Formula	Space group	System	Theory	Remark	q_max (stable charge states) [e]	Lowest stable net charge [e]
ScAl7N8	Cm	Ca on Sc's site, an ordered alloy	r2SCAN with HSE06 band edges	a further charge may be stable; this method missed its lab check	0.00	-1
ferroelectric Ta2Bi2SrO9	-	Si replacing Sr (SiSr)	DD-RSH-CAM	a further charge may be stable	2	0.00